* Ti3Re3Si2B in P-62m: PBE average volume per atom 13.6 Å^3/atom